First-principles data

formula, symmetry, method, result
Al2N3Sc, Cmc2_1, DFT-PBEsol, mean nearest-neighbour (NN) distance of scandium for a coordination number of 4 2.110 angstrom
As3Ga2Sc, Cm, DFT-PBE, mean nearest-neighbour (NN) distance of scandium for a coordination number of 4 2.623 angstrom
Al8InN12ScY2, Cm, DFT-r2SCAN, mean nearest-neighbour (NN) distance of scandium for a coordination number of 4 2.145 angstrom; mean nearest-neighbour (NN) distance of indium for a coordination number of 4 2.199 angstrom